According to GGA-PBEsol, NbPtSSe₃ (P3m1, #156) has an electronic density of states near the Fermi level (within about 0.2 eV) of 0.443 states/eV per atom. At the PET-MAD-S 1.6 (machine-learned potential) level, WRh₃ (P6₃/mmc, #194) shows a bulk modulus of 246 GPa. At the SCAN+rVV10 level, Cs5AuO2Te (P4/mmm) (+1.5% uniaxial strain along [001], other dimensions held) shows a median ħω of optical transitions of 5.982 eV. According to PET-OMat-S (machine-learned potential), Al₄N₂PAs (R3m, #160) (+1.2% biaxial strain parallel to (112̄0)) has an E(ε) − E(0) of 3.240 meV/atom and an average in-plane stress (tensile positive) of 2.693 GPa. According to r²SCAN, FrK₂Au₃Sb₂ (R3̄m, #166) has a computed minimum vertical band gap of 1.251 eV. At the HSE level, AgCu₃Zn₄ (P4/mmm, #123) (+1.5% axial strain in the [001] direction) shows a computed band gap Eg of 0.00 eV. At the r²SCAN level, LaAu₂Li₂ (I4/mmm, #139) (+1.6% (001) biaxial strain, out-of-plane dimension fixed) shows an electronic density of states near the Fermi level (within about 0.2 eV) of 0.464 states/eV per atom, an E(ε) − E(0) of 4.140 meV/atom and an average in-plane stress (tensile positive) of 1.903 GPa. At the GGA-PBEsol level, Bi₂GeO₅ (Cmc2₁, #36) (+1.5% biaxial strain parallel to (001)) shows a computed minimum vertical band gap of 2.511 eV. As measured, Bi2GeO5 (orthorhombic, Cmc21) has an optical gap of 3.35 eV (powder, nanostructure, from absorption edge near 370 nm, nanosheet microflowers, UV-vis diffuse reflectance). At the GGA-PBEsol level, MnGaNO (Pca21) (on the lattice of ZnGaNO) shows an optical absorption threshold at 10 per micron of 3.462 eV, a refractive index at 589 nm of 2.455, a refractive index at 193 nm of 2.197 and an optical extinction coefficient at a wavelength of 193 nm of 1.238. According to PET-MAD-S 1.6+D3(BJ) (machine-learned potential), ordered Ca₀.₅Sr₀.₅PTe₁.₅Se₁.₅ (P1, #1) (remark: without LO-TO splitting) has a highest Γ-point phonon frequency of 446 cm-1. At the r²SCAN+rVV10 level, FeIr₄Al₃ (P4/mmm, #123) shows a formation enthalpy of -0.80 eV/atom. According to rev-vdW-DF2, Bi₃InS₆ (R3m, #160) has a direction-averaged hole mass mh (harmonic mean) of 0.706 mₑ. According to BEEF-vdW, thortveitite-type scandium pyrogermanate (at a pressure of 12 GPa) has an atomic volume of 12.0 Å³/atom. According to PET-OMat-S (machine-learned potential), La₂AgPtGa₄Al₈ (I4/mmm, #139) has a formation enthalpy of -0.50 eV/atom. According to PET-OMat-S (machine-learned potential), CsTl₂TaSe₄ (I4̄2m, #121) has a formation enthalpy of -0.80 eV/atom. At the HSE06+D3(BJ) level, AlSeF (P1̄, #2) shows a computed band gap Eg of 4.22 eV. At the rVV10 level, C₂Cl₄N₃P (Cmcm, #63) shows a direction-averaged hole mass mh (harmonic mean) of 1.680 mₑ. According to GW (G0W0 from r²SCAN), CdPb4S4Se (R3m) (+0.75% uniaxial strain along [11-20]) has a computed minimum vertical band gap of 0.939 eV. At the DFT-LDA level, Hf₂RuPdBi₂ (I4̄2d, #122) (remark: doubtful: the gap is so narrow that the bands may be crossed or inverted) shows a computed band gap Eg of 0.14 eV. According to r²SCAN, Cr₃FeCo₄ (I4/mmm, #139) (+3% biaxial strain parallel to (001)) (remark: doubtful) has a magnetic moment of 0.00 Bohr magnetons per atom. According to PET-OMAD-S (machine-learned potential), InAl₅As₄Sb₂ (P3m1, #156) has an elastic stiffness c44 of 25.34 GPa, a Hill-averaged Poisson ratio of 0.291, an empirical Vickers hardness estimate of 4.256 GPa, a polycrystalline longitudinal elastic wave velocity vl of 4.721 km/s, a polycrystalline transverse sound velocity of 2.565 km/s and a Debye temperature ΘD from the average sound velocity of 289.0 K. According to B1WC, Ba₄Ta₂O₉ (P6₃/m, #176) has a computed minimum vertical band gap of 5.550 eV. According to GGA-PBEsol, NaCaTlSn (F4̄3m, #216) has an atomic volume of 26.9 Å³/atom. According to r²SCAN, Co₄Fe₃Ni (P4̄m2, #115) (at a pressure of 3 GPa) has a magnetic moment of 2.01 Bohr magnetons per atom. At the r²SCAN+D3(BJ) level, NbWMoS6 (P3m1) (+1.5% uniaxial strain along [11-20]) shows an atomic volume of 18.4 Å³/atom. According to r²SCAN+rVV10, ScGe2BiTe5 (R3m) has an atomic volume of 30.4 Å³/atom. According to MACE-MPA-0 (machine-learned potential), HfAuZn₄ (P6/mmm, #191) has a lowest Γ-point phonon frequency excluding acoustic modes (imaginary reported as negative) of 62.67 cm-1. At the PET-MAD-S 1.6 (machine-learned potential) level, IrPd₄Zn₅ (P4/mmm, #123) shows an elastic stiffness c44 of 83.34 GPa and a Hill-averaged Poisson ratio of 0.362. At the EAM (force field) level, FePdNi₆ (P6̄m2, #187) shows a lowest Γ-point phonon frequency excluding acoustic modes (imaginary reported as negative) of 103.3 cm-1. According to GGA-PBEsol, Al₈P₂As₄BiSb (I4̄2m, #121) (remark: doubtful) has a direction-averaged hole mass mh (harmonic mean) of 0.378 mₑ. At the PET-OMat-S (machine-learned potential) level, Fe₄Ti₃Si (Im3̄m, #229) shows an atomic volume of 12.2 Å³/atom. According to TASK, chalcopyrite-type CuPN₂ has a computed minimum vertical band gap of 2.631 eV.